Computed values

We ran HSE06 on r²SCAN geometries on an In atom (bonded to 5 O; 3.21 Å from the defect) at an O vacancy holding one H (charge -1; as H on metal; the missing O was bonded to 2 In and 1 Ga; nearest metals Ga at 1.9 Å, In at 2.1 Å, In at 2.3 Å, In at 3.2 Å and Ga at 3.3 Å) in amorphous In-Ga-O with In:Ga = 2:1 (remark: such values missed their lab check, which had only other elements; a learned potential made the glass; metals trap two of the electrons, and in HSE06 such forms are almost never as stable as charge +1) and found that its quadrupole coupling C_Q of ¹¹⁵In is -172 MHz.
When the reaction 5 TiCpCl3(g) + 27/2 Si2Cl6(g) + 5/2 H2(g) → Ti5Si3(s) + 24 SiCl4(g) + 5 CpH(g) is calculated with RPBE//rev-vdW-DF2 (remark: this method missed its lab check, putting depositions too far uphill), the electronic reaction energy is 4.15 eV, the reaction free energy with each gas at 1 bar (200 °C) is -0.22 eV, the reaction free energy with each gas at 1 bar (300 °C) is -1.04 eV and the reaction free energy with each gas at 1 bar (400 °C) is -1.82 eV.
We ran optB88-vdW on rev-vdW-DF2 geometries on an ordered monolayer of the carboxylic acid C8H8O2 (R-COOH → RCOO* + ½ H2, R = benzyl) on pristine Mo(110) (4.77 molecules per nm², 2 per cell) (remark: not checked against measurements; noisy by about 0.05 eV) and found that its work function of the uncoated surface is 4.84 eV.
We ran DFT (r2SCAN) on an In atom (with a share of the trapped electrons; neighbours O at 2.17 and 2.18 Å; nearest metal In at 3.08 Å; 2.49 Å from the defect) at an O vacancy holding one H (charge -1; as H on metal; the missing O was bonded to 2 In and 1 Ga; nearest metals Ga at 1.6 Å, In at 2.4 Å, In at 2.5 Å, Ga at 3.2 Å and Ga at 3.4 Å) in amorphous In-Ga-O with In:Ga = 1:2 (remark: a learned potential made the glass; metals trap two of the electrons, and in HSE06 such forms are almost never as stable as charge +1; includes a lasting rearrangement of the glass) and found that its gain of s electrons in the atom's sphere (relative to the same atom without the defect) is 0.40.
We ran r²SCAN-D4//ωB97X-D3(BJ) on an intermediate of the gas-phase silylation Rh(Me-amd)(CO)2 + Si2H6 → Rh(SiH3)(CO)2 + SiH3N(C(CH3)(NCH3))(CH3) (singlet, whose only reacting bonds are the old Rh-N and the new Rh-Si; Me-amd: N,N'-dimethylacetamidinate) (remark: not checked against measurements) and found that its enthalpy at 298 K relative to the separated reactants is -58.7 kJ/mol.
We ran G0W0@ωB97X-D3(BJ)//ωB97X-D3(BJ) on gaseous GeBr2I (name: dibromoiodogermyl radical) (remark: not checked against measurements) and found that its binding energy of occupied level 7 (counted from the highest, with levels of like energy grouped) is 11.8 eV, its binding energy of occupied level 8 (counted from the highest, with levels of like energy grouped) is 12.2 eV, its binding energy of occupied level 9 (counted from the highest, with levels of like energy grouped) is 12.6 eV, its binding energy of occupied level 10 (counted from the highest, with levels of like energy grouped) is 12.8 eV, its binding energy of occupied level 11 (counted from the highest, with levels of like energy grouped) is 12.9 eV and its binding energy of occupied level 12 (counted from the highest, with levels of like energy grouped) is 13.2 eV.
When a C atom (in CH3Al; bonded to 3 H and Al) of reacted AlMe3 (split into CH3Al (on O), CH3 (on O) and CH3CuO (with CuO from the slab, with no bond to the surface)) on bare Cu2O(111) (coverage 0.81 per nm²) is calculated with r²SCAN on r²SCAN+rVV10 geometries (remark: another termination may be more stable; the surface is metastable, as it has a lower form; includes a rearrangement of the slab; other products may be lower), the Bader charge of C (ground state) is -0.70 e, the Bader charge of C (with the core hole, counting its charge) is -1.37 e and the adsorbate's gain of Bader electrons with the core hole (which overstates the charge transfer) is 0.12.
We ran RPBE on r²SCAN geometries on Pt-site P at the energy barrier top for 1/6[11-2] shear on (111) in platinum (Pt) (Fm-3m, no. 225) (remark: not checked against measurements; a lower structure may be missing) and found that its segregation energy (on the site nearest the fault plane, negative if bound) is -0.284 eV.
When the Sc-vacancy pair (Sc(Mg)–Va(Mg)) in magnesium oxide (MgO) (charge +2, spin 3/2, about C2v symmetry, nucleus: O with 6 Mg at 2.08 to 2.14 Å, 2.93 Å from the atom with the most spin, mean of 4 alike) is calculated with hybrid DFT (HSE06), the isotropic ¹⁷O hyperfine coupling a is -0.77 MHz, the axial ¹⁷O hyperfine coupling b (A∥ = a + 2b) is -1.94 MHz, the quadrupole coupling eQVzz/h of ¹⁷O is -0.77 MHz, the field-gradient asymmetry η is 0.49, the net spin on the atom (in its Voronoi cell) is 0.032 electrons and the net s spin on the atom (in its PAW sphere) is 0.001 electrons.
When an O atom (neighbours Ga at 1.86 Å (which has 4 O), Ga at 2.02 Å (5 O), In at 2.12 Å (6 O), In at 2.18 Å (6 O)) in In-Ga-Zn oxide (amorphous, 3:2:1 metal atomic ratio) (defect-free, quenched sample 5, 1 eV broadening, energy scale calibrated to ZnO's measured peak) is calculated with LAK with a full core hole on r²SCAN geometries (remark: such values missed their lab check; a learned potential made the glass), the onset of the O K-edge absorption (where the cross-section reaches 0.25 Mb) is 532.93 eV, the centroid of the O K-edge absorption (over 528 to 548 eV) is 538.88 eV, the peak energy of the O K-edge absorption (1st of 2 peaks) is 535.0 eV and the peak energy of the O K-edge absorption (2nd of 2 peaks) is 539.8 eV.
We ran harmonic transition-state theory on r²SCAN+rVV10//rev-vdW-DF2 on the reaction Si2H6* + I* → SiH3SiH2* + HI* on Si-terminated NbSi2(10-12) precovered with 5.2 I per nm² (1.53 nm² cell) (remark: the same calculation in rev-vdW-DF2 missed its lab check on clean surfaces' barriers; the layer rearranges into a higher form than its reference, and a lower one may exist; the barrier may be too high, as the path starts above the reactants' lowest state) and found that its log10 of the backward rate constant in s⁻¹ (300 °C, per site at unit coverages) is -12.5.
We ran PBEsol ΔSCF on r²SCAN+rVV10 geometries on a C atom (bonded to H, 2 C and Hf; one of 5 alike) of intact adsorbed HfCp(NMe2)3 on 2×1-reconstructed Si(100) slab with both atoms of every dimer singly F-terminated (coverage 0.85 per nm²) (remark: not checked against measurements; partly dissociated, with a bond stretched by over 18%; at best metastable, as a reacted form is lower) and found that its core-level C 1s binding-energy shift (relative to C bonded to H, 2 C and Hf in gaseous HfCp(NMe2)3) is 0.61 eV.